First-principles data

| crystal | symmetry | functional | remark | ΔEf [eV per atom] | lab value |
|---|---|---|---|---|---|
| GaAl3N3P | No. 156 | r2SCAN+rVV10 | - | -1.0 | - |
| Rb4Br2IClF4 | No. 38 | HSE06 | doubtful: it includes the strain energy of another functional's geometry | -1.9 | - |
| TaIrGe | F-43m | MS2 | doubtful: it includes the strain energy of another functional's geometry | -0.6 | - |
| SrMgPtGe2 | I-4m2 | r2SCAN+SOC | - | -0.7 | - |
| Ti4RuPtSi4 | No. 12 | r2SCAN | - | -0.8 | - |
| HfZrPtSe6 | P3m1 | r2SCAN+rVV10 | doubtful: it includes the strain energy of another functional's geometry | -1.2 | - |
| Ca2AlSi | No. 38 | SCAN | - | -0.5 | - |
| CaO | No. 63 | OFR2 | - | -2.9 | CaO (lime, Fm-3m): formation enthalpy = -634.26 kJ/mol (298 K) |